Calculated properties

Calculations on PtHfSSe3 [P3m1, #156] with r2SCAN+SOC yield a calculated smallest direct gap of 1.168 eV. Calculations on Al2BPAs2 [P3m1, #156] (pressure: 6 GPa) with HSE06 yield a calculated smallest direct gap of 1.297 eV. Calculations on Sc2Te3 [R-3c] with DD-r2SCANH+SOC yield a calculated smallest direct gap of 0.842 eV. Calculations on lead(IV) sulfide [I4/mcm, #140] with SCAN+rVV10 yield a calculated smallest direct gap of 0.978 eV. Calculations on SnSr6O8 [Fm-3m, #225] with HSE06 yield a calculated smallest direct gap of 4.045 eV. Calculations on silver diphosphide [P21/c, #14] with GW (G0W0 from PBEsol) yield a calculated smallest direct gap of 1.087 eV. Calculations on silver aluminum selenide [P-4m2, #115] (+2.4% (001) biaxial strain, out-of-plane dimension fixed) with HSE06 yield a calculated smallest direct gap of 1.663 eV. Measurements on unstrained AgAlSe2 (chalcopyrite, I-42d) find a band gap of 2.55 eV. With HSE12, we obtain for CaBaGe2O6 [Fm-3m, #225] (in the BaSrGe2O6 lattice) a calculated smallest direct gap of 2.150 eV.